According to HSE06, a Fe-for-Si substitution in 4H-silicon carbide (Si(h) site, total magnetization 5 μ_B (q = -1) and 4 μ_B (q = -2)) (remark: such values missed their lab check) has an emission FWHM at 0 K for hole capture in charge state -2 of 0.38 eV.
According to DD-r²SCAN, a complex of a Mg-for-Hf substitution and a Ti-for-Hf substitution in monoclinic hafnium oxide in P2<sub>1</sub>/c (N↑ − N↓ equivalent to 0 μB at q = -2 and 1 μB at q = -3) (remark: the pair isn't bound at some charges; the host also self-traps holes; such values missed their lab check) has an emission FWHM at 0 K for hole capture in charge state -3 of 0.58 eV.
According to HISS, a substitutional Ir impurity in diamond (carbon) (N↑ − N↓ equivalent to 0 μB at q = +1 and 1 μB at q = 0) (remark: such values missed their lab check) has an emission linewidth at 0 K for electron capture by the +1 charge state of 0.21 eV and an emission FWHM at 0 K for hole capture in charge state 0 of 0.24 eV.
According to DD-r²SCAN, a N-for-O substitution in ordered Hf<sub>0.5</sub>Zr<sub>0.5</sub>O<sub>2</sub> in Pc (on the O sublattice with 2 Hf and 1 Zr neighbours, average bond length 2.11 Å, total magnetization 1 μB for q = 0 and 0 μB for q = -1, in a metastable structure at q = -1) (remark: one charge is never the lowest (negative U); the host also self-traps holes; such values missed their lab check) has an emission FWHM at 0 K for hole capture in charge state -1 of 0.55 eV.